{"formula": "amorphous Ta2O5 with 4.7 OH per nm²", "case": "bis(ethylcyclopentadienyl)ruthenium adsorbed on a full inhibitor layer of bis(dimethylamino)dimethylsilane (bound by SiMe2(NMe2)2 + H* → SiC4H12N* + C2H7N; 3.1 per nm²), 1.27 nm² cell", "xc": "r2SCAN+rVV10", "remark": "one patch of a glass that a learned potential made; the slab has a lower form", "closest H···N contact, H of the molecule to N of an inhibitor [angstrom]": 2.44, "elevation of the precursor's Ru above the highest non-hydrogen atom of the undisturbed layer [angstrom]": 1.5, "total Bader charge of the adsorbed molecule [e]": 0.00}
{"formula": "amorphous SiO2 with 4.1 OH per nm²", "case": "tetrakis(dimethylamido)hafnium adsorbed on a full inhibitor layer of benzotriazole (bound by benzotriazole + OH* → C6H4N3* + H2O; 2.1 per nm²), 1.45 nm² cell", "xc": "r2SCAN+rVV10", "remark": "one patch of a glass that a learned potential made; the slab has a lower form", "closest H···N contact, H of the molecule to N of an inhibitor [angstrom]": 2.53, "elevation of the precursor's Hf above the highest non-hydrogen atom of the undisturbed layer [angstrom]": 0.5, "total Bader charge of the adsorbed molecule [e]": 0.02}